Crystal, Case, Theory, Remark, Solution energy (taking up rutile SnO2 and giving off monoclinic ZrO2) [eV per Sn], Magnitude of the dopant-induced change in the vacuum potential step across the slab [eV]
Pca2_1 ZrO₂ (100) slab in vacuum (6 cation layers), "c-polar, clean 1×2 slab cell, 1 Sn substituting Zr per 51 Å² cell, dopants mid-film", r²SCAN+rVV10, not checked against measurements; the doped film is only metastable, 0.276, 0.20